formula & symmetry & case & theory & result \\
\hline
CaCo5 & P6/mmm & La substituting for Ca, 1 in 6 & DFT-r2SCAN & lattice constant a 5.052 Å; lattice constant c 3.851 Å; mean distance from the doped site to its 18 nearest neighbours 3.128 Å; change in volume per atom 0.864 % \\
intermetallic Sc2MoGa5 & I4mm & - & DFT-r2SCAN & lattice constant a 6.183 Å; lattice constant c 6.949 Å \\
silver bismuth telluride (Ag3BiTe4) & Pmn2_1 & - & DFT-r2SCAN & lattice constant a 9.096 Å; lattice constant b 7.863 Å; lattice constant c 7.585 Å; density 6.385 g/cm³; mean distance to the nearest neighbour 2.773 Å; shortest distance between two atoms 2.744 Å \\
CaY2Au2AgIn3 & Imm2 & - & DFT-r2SCAN & lattice constant a 7.802 Å; lattice constant b 13.56 Å; lattice constant c 7.844 Å; density 8.519 g/cm³; mean distance to the nearest neighbour 2.929 Å; mean distance from Ag to its 9 nearest neighbours 2.952 Å \\
stannite Cu2CdGeSe4 & - & Nb substitutional on Cd (Nb(Cd)), 1 in 4 & DFT-r2SCAN & lattice constant a 5.791 Å; lattice constant c 11.13 Å; mean distance from the doped site to its 4 nearest neighbours 2.451 Å; change in volume per atom 1.035 % \\
CoVO4 & Cmcm & As substituting for O (2-fold site), 1 in 24 & DFT-PBEsol & lattice constant a 5.466 Å; lattice constant b 8.390 Å; lattice constant c 5.934 Å; mean distance from the doped site to its 2 nearest neighbours 1.882 Å; change in volume per atom 7.691 % \\
AgNCO & Cmcm & Zn substitutional on Ag (Zn(Ag)), 25% Zn & r²SCAN+D3(BJ) & lattice constant a 3.646 Å; lattice constant b 10.26 Å; lattice constant c 6.108 Å; mean distance from the doped site to its 2 nearest neighbours 2.003 Å; change in volume per atom -3.497 % \\
intermetallic Ta2MoCo9 & P-3m1 & - & DFT-r2SCAN & lattice constant a 5.069 Å; lattice constant c 6.206 Å; density 11.88 g/cm³; mean distance to the nearest neighbour 2.511 Å; shortest distance between two atoms 2.503 Å \\
gallium aluminum arsenide (Ga2AlAs3) & R3 & Sn substitutional on Al (Sn(Al)) (site 1 of 2), 1 in 8 & DFT-r2SCAN & lattice constant a 6.965 Å; lattice constant c 19.84 Å; mean distance from the doped site to its 4 nearest neighbours 2.632 Å; change in volume per atom 1.578 % \\
intermetallic TaPt & P4/nmm & Co substitutional on Pt (Co(Pt)), 1 in 16 & DFT-r2SCAN & lattice constant a 3.332 Å; lattice constant c 5.966 Å; mean distance from the doped site to its 14 nearest neighbours 2.927 Å; change in volume per atom -0.852 % \\
yttrium scandium indium nitride (YSc3In2N6) & P2/m & As substitutional on N (As(N)) (next to 4 In and 2 Sc), 1 in 12 & DFT-r2SCAN & lattice constant a 5.884 Å; lattice constant b 3.333 Å; lattice constant c 8.106 Å; mean distance from the doped site to its 6 nearest neighbours 2.536 Å; change in volume per atom 6.624 % \\
intermetallic Mg4LaCu & P-62m & - & DFT-r2SCAN & lattice constant a 10.37 Å; lattice constant c 4.505 Å \\
potassium thallium oxide (KTlO2) & R-3m & Ga substitutional on Tl (Ga(Tl)), 1 in 13 & DFT-r2SCAN & lattice constant a 3.418 Å; lattice constant c 18.30 Å; mean distance from the doped site to its 6 nearest neighbours 2.087 Å; change in volume per atom -1.817 % \\
Nb6PtGa & I4/mmm & - & DFT-r2SCAN & lattice constant a 4.789 Å; lattice constant c 12.04 Å; density 9.888 g/cm³; mean distance to the nearest neighbour 2.804 Å; shortest distance between two atoms 2.798 Å \\
CuAl2-type AgIn2 & - & Cr substitutional on In (Cr(In)), 1 in 16 & DFT-r2SCAN & lattice constant a 6.882 Å; lattice constant c 5.611 Å; mean distance from the doped site to its 15 nearest neighbours 3.305 Å; change in volume per atom -1.175 % \\
In2Ga2P3Sb & Pm & As substitutional on Sb (As(Sb)), 1 in 4 & DFT-r2SCAN & lattice constant a 7.133 Å; lattice constant b 4.095 Å; lattice constant c 7.181 Å; mean distance from the doped site to its 4 nearest neighbours 2.527 Å; change in volume per atom -1.619 % \\
intermetallic YFePd6 & P4/mmm & - & DFT-r2SCAN & lattice constant a 4.001 Å; lattice constant c 7.897 Å \\
hafnium sulfide (Hf2S) & P6_3/mmc & Fe substitutional on Hf (Fe(Hf)), 1 in 16 & DFT-r2SCAN & lattice constant a 3.363 Å; lattice constant c 11.72 Å; mean distance from the doped site to its 3 nearest neighbours 2.689 Å; change in volume per atom -1.266 % \\
Be2Si2P3As & C2 & Sb substituting for As, 1 in 6 & DFT-r2SCAN & lattice constant a 11.56 Å; lattice constant b 5.187 Å; lattice constant c 5.193 Å; mean distance from the doped site to its 4 nearest neighbours 2.437 Å; change in volume per atom 1.137 % \\
intermetallic IrGa4Al & I4/mcm & Sn substitutional on Ga (Sn(Ga)), 1 in 16 & DFT-r2SCAN & lattice constant a 6.487 Å; lattice constant c 9.641 Å; mean distance from the doped site to its 9 nearest neighbours 2.874 Å; change in volume per atom 1.832 % \\
GeBi2Te4 & R-3m & Ca substitutional on Bi (Ca(Bi)), 25% Ca & r²SCAN+rVV10 & lattice constant a 4.299 Å; lattice constant c 41.76 Å; mean distance from the doped site to its 6 nearest neighbours 3.155 Å; change in volume per atom -2.060 % \\
zirconium titanium molybdenum nitride (Zr2Ti4MoN7) & C2/m & - & DFT-PBEsol & lattice constant a 9.682 Å; lattice constant b 4.341 Å; lattice constant c 6.832 Å; density 6.643 g/cm³; mean distance to the nearest neighbour 2.093 Å; β of the conventional cell 98.62 ° \\
Ag2B2SSe3 & C2 & - & DFT-HSE06 & lattice constant a 10.40 Å; lattice constant b 5.795 Å; lattice constant c 5.624 Å; density 5.762 g/cm³; mean distance to the nearest neighbour 2.147 Å; β of the conventional cell 120.5 ° \\
intermetallic MgAuZn2 & I4/mmm & - & DFT-r2SCAN & lattice constant a 4.046 Å; lattice constant c 7.656 Å \\
SnSSe & P6_3mc & Cl substitutional on S (Cl(S)), 1 in 8 & r²SCAN+D3(BJ) & lattice constant a 3.765 Å; lattice constant c 12.12 Å; mean distance from the doped site to its 3 nearest neighbours 2.782 Å; change in volume per atom 0.927 % \\
tungsten nickel boride (W2NiB2) & Immm & Al substitutional on B (Al(B)), 1 in 14 & DFT-r2SCAN & lattice constant a 3.217 Å; lattice constant b 4.576 Å; lattice constant c 7.125 Å; mean distance from the doped site to its nearest neighbour 2.119 Å; change in volume per atom 2.503 % \\
sodium lutetium rhodium antimonide (NaLuRhSb) & Imm2 & - & DFT-r2SCAN & lattice constant a 4.747 Å; lattice constant b 4.750 Å; lattice constant c 6.712 Å; density 9.273 g/cm³; mean distance to the nearest neighbour 2.907 Å; mean distance from Na to its 8 nearest neighbours 2.907 Å \\
gold nickel antimonide (AuNiSb) & F-43m & - & DFT-r2SCAN & lattice constant a 6.032 Å \\
ZnGa2SnN4 & Pmm2 & - & DFT-r2SCAN & lattice constant a 3.281 Å; lattice constant b 6.549 Å; lattice constant c 4.634 Å \\
intermetallic YAuGa6 & P4/mmm & - & DFT-r2SCAN & lattice constant a 4.474 Å; lattice constant c 7.641 Å \\
Cu2MnGeS4 & I-42m & Hg substitutional on Cu (Hg(Cu)), 1 in 8 & DFT-r2SCAN & lattice constant a 5.430 Å; lattice constant c 10.59 Å; mean distance from the doped site to its 4 nearest neighbours 2.527 Å; change in volume per atom 2.793 % \\
AgSn2TeSe3 & R-3m & - & DFT-r2SCAN & lattice constant a 8.251 Å; lattice constant c 20.01 Å \\